DFT results

Si₅C₃Ge₂ (space group I4̄m2), +0.8% isotropic strain within the (001) plane; DFT (PBEsol); strain normal to the (001) plane: -0.808 %
Co₂LiSn (space group Fm3̄m), constrained to the Co₂FeSn lattice; DFT (PBEsol); lowest optical phonon at the zone centre (negative if imaginary): 189.3 cm⁻¹
HgZn₃S₂Se₂ (space group Pm), +3% [100] uniaxial strain; DFT (PBEsol) (remark: without LO-TO splitting); top optical phonon: 312 cm-1
Ti₃S₃Se₂Te (space group R3), ε = +3.6% along [0001], all other strain components zero; DFT (r2SCAN); density of states within about 0.2 eV of the Fermi level: 0.277 states/eV per atom
KMgBi (space group P4/nmm); hybrid DFT (HSE06); volume: 34 Å³/atom
Mg2Y2AgAu3 (space group I4mm); DFT (r2SCAN); density of states within about 0.2 eV of the Fermi level: 0.477 states/eV per atom
Al₃GaN₄ (space group Cm); DFT (PBEsol); shear modulus (Hill average): 116.0 GPa; Young's modulus (Hill average): 291.5 GPa; highest zone-centre vibration of the computed cell: 711.0 cm⁻¹; energy of mixing from AlN and GaN in the P63mc structure: 4.904 meV/atom; Poisson's ratio (Hill average): 0.256; Vickers hardness (empirical estimate): 17.52 GPa
AlBN₂ (space group R3m), under 3 GPa; WC; calculated smallest direct gap: 3.938 eV
CrPt₂Pd (space group P4/mmm); r2SCAN+rVV10; volume: 15 Å³/atom
Sc₆Se₃Te₂O (space group C2/m); DFT-LDA; density of states within about 0.4 eV of the Fermi level: 0.584 states/eV per atom
Hf₂ZnN (space group R3̄m), +2.4% (0001) biaxial strain, out-of-plane dimension fixed; r2SCAN+D3(BJ)-ATM; density of states within about 0.2 eV of the Fermi level: 0.341 states/eV per atom; energy relative to the unstrained cell: 19.86 meV/atom; mean in-plane stress, positive in tension: 8.292 GPa
ZnLaLuSiO₆ (space group R3); SevenNet-0 (machine-learned potential) (remark: without LO-TO splitting); top optical phonon: 720 cm-1
ZnSnF₆ (space group R3̄); hybrid DFT (HSE06); calculated smallest direct gap: 4.137 eV
zinc-blende MgSe; DFT (PBEsol); shear modulus (Hill average): 15.10 GPa; Young's modulus (Hill average): 41.02 GPa; elastic constant C11: 59.23 GPa; elastic constant C12: 42.57 GPa; elastic constant C44: 22.47 GPa
Sc₄Ti₂MgZnN₂ (space group I4/mmm); DFT (r2SCAN); energy of formation: -0.9 eV/atom
YPt (space group P6₃/mmc); DFT-LDA; volume: 22 Å³/atom